Computed values

Compound  Space group  Case  Theory  Remark  ħω_eff, charge state q = 0, along the 0/-1 configuration coordinate [meV]  Reorganisation energy λ for q = -1, starting at the q = 0 equilibrium geometry [eV]  Huang-Rhys parameter for charge state -1, from the relaxed geometry of charge state 0  ħω_eff, charge state q = -1, along the 0/-1 configuration coordinate [meV]  Emission FWHM at 0 K for electron capture in charge state 0 [eV]
monoclinic HfO2  P21/c  Ni on Hf's site, net spin 2 μB at charge 0 and 1 μB at charge -1  r2SCAN  the spin is unsure; such values missed their lab check  24  1.07  30  30  0.50